Computed values

Formula & Symmetry & Functional & Orientationally averaged electronic relative permittivity ε$_r$,∞ & n$_∞$ (orientational average) \\
\hline
Lu$_2$PbO$_4$ & Cmcm & PBEsol & 5.568 & 2.360 \\